First-principles data

According to r2SCAN, the (101) surface plane of gadolinium cobalt carbide (GdCoC) (P4$_{2}$/mmc, No. 131) (top layer Gd, then CoC$_{2}$) has an electron work function of 2.7 eV.

At the r2SCAN level, the (211) surface plane of lanthanum germanide (La$_{4}$Ge$_{3}$) (I-43d, No. 220) (top layer half a plane of La, then La and Ge) shows an electron work function of 2.6 eV.

At the r2SCAN level, the (101) surface plane of strontium indium nitride (Sr$_{4}$In$_{2}$N) (I4$_{1}$/amd, No. 141) (top layer Sr, then SrN, Sr and In) shows an electron work function of 2.4 eV.

According to r2SCAN, the (10-11) surface plane of yttrium iron carbide (Y$_{2}$Fe$_{17}$C$_{3}$) (R-3m, No. 166) (top layer half a plane of Fe, then 2 Fe) has an electron work function of 3.9 eV.

According to r2SCAN, the E-Mg$_{3}$Cr$_{2}$Al$_{18}$(110) surface (top layer 5 Al, then 2 Al) has an electron work function of 4.2 eV.

At the r2SCAN level, the (011) surface plane of hafnium boride (Hf$_{3}$B$_{4}$) (Immm, No. 71) (top layer half a plane of Hf, then Hf and B) shows an electron work function of 3.6 eV.

At the r2SCAN level, the (101) surface of Er5Au2Bi (I4/mcm) (ending in half a plane of Er over Er and Er) shows an electron work function of 3.0 eV.

At the r2SCAN level, the LiB$_{13}$C$_{2}$(011) surface (Imma, No. 74) (top layer Li, then 2 B) shows an electron work function of 4.9 eV.